VRuIrGa (F-43m) was studied in r2SCAN, where its C_abs/V of a small sphere in water (400–700 nm) equals 6.6 μm²/μm³ and its C_abs/V of a small sphere in water (700–1350 nm) equals 1.9 μm²/μm³.
Mn2AlCr3Se8 (R-3m) was studied in r2SCAN, where its magnetic moment on the manganese atom equals 4.24 μ_B, its magnetic moment on the aluminum atom equals 0.07 μ_B and its magnetic moment on the chromium atom equals 3.05 μ_B.
Cs2RbAlAs2 (Ibam) was studied in r2SCAN+rVV10, where its density-of-states mass of conduction electrons equals 0.22 m_0, its effective density of states in the conduction band at room temperature equals 2.5e+18 per cm³, its splitting between the lowest and second-lowest conduction bands equals 0.53 eV, its hole effective mass m_p* equals 0.85 m_0, its density of states effective mass of holes equals 1.3 m_0 and its VB effective density of states at room temperature equals 3.8e+19 per cm³.
Within r2SCAN, PtGeS (P213) is found to have an energy separation ΔE to the next valence band of 0.14 eV.
Within r2SCAN shifted to the HSE06 gap, Cs2CdPdF6 (I4/mmm) is found to have a direct absorption onset at α = 1 μm⁻¹ of 3.43 eV, a computed excess of the optical onset over the energy gap of 0.18 eV, a direct absorption onset at α = 10 μm⁻¹ of 5.64 eV, an absorption coefficient at 589 nm from direct transitions of 0.00 per μm and a photovoltaic efficiency limit of a 0.5 μm film from direct optical transitions of 1.4 %.
Within r2SCAN, Nb8PdSi2Sb4 (I-42m) is found to have a rigidity modulus of 78.6 GPa, an E of 202 GPa, a ν of 0.29, a ρ of 8.41 g/cm3, a bulk modulus (K) of 159 GPa and a Ranganathan–Ostoja-Starzewski anisotropy index of 0.09.
Within HSE06, K3LiZr3S8 (R-3m) is found to have a computed minimum direct band gap of 1.90 eV and a computed fundamental gap including spin–orbit effects of 1.79 eV.
LaAu7Ga5 (Imm2) was studied in r2SCAN, where its imaginary part of the interband dielectric function at 0.5 eV equals 165, its imaginary part of the interband dielectric function at 0.75 eV equals 101, its imaginary part of the interband dielectric function at 1 eV equals 70, its imaginary part of the interband dielectric function at 1.25 eV equals 51, its imaginary part of the interband dielectric function at 1.5 eV equals 37 and its imaginary part of the interband dielectric function at 2 eV equals 20.
Within r2SCAN, CaMn2Si2 (I4/mmm) is found to have a Re ε_r at 633 nm wavelength of 17 and an imaginary part of the dielectric constant at a wavelength of 633 nm of 23.
Within r2SCAN, LaRhTeO6 (P-31c) is found to have a density-of-states mass of conduction electrons of 9.8 m_0, an effective density of states in the conduction band at room temperature of 7.7e+20 per cm³, a splitting between the lowest and second-lowest conduction bands of 0.00 eV, a hole effective mass m_p* of 7.6 m_0, a density of states effective mass of holes of 21 m_0 and a VB effective density of states at room temperature of 2.4e+21 per cm³.
Within HSE06, Ba4CaNb3O12 (Im-3m) is found to have a computed bandgap E_g for a single spin orientation of 4.31 eV.
Within r2SCAN, SrPd3B (Pm-3m) is found to have an imaginary part of the interband dielectric function at 0.5 eV of 41, an imaginary part of the interband dielectric function at 0.75 eV of 26, an imaginary part of the interband dielectric function at 1 eV of 18, an imaginary part of the interband dielectric function at 1.25 eV of 14, an imaginary part of the interband dielectric function at 1.5 eV of 12 and an imaginary part of the interband dielectric function at 2 eV of 22.